We ran r2SCAN on an N vacancy near the interface of SiO2 on Si3N4 (0.3 Å into the amorphous Si3N4 from interface 2, at a site bonded to 3 Si) (remark: one site in one model; a metastable level in HSE06; the same calculation in HSE06 missed its lab check) and found that its (+1/0) charge transition level above the a-Si3N4 VBM is 2.61 eV and its (0/-1) charge transition level above the a-Si3N4 VBM is 1.45 eV.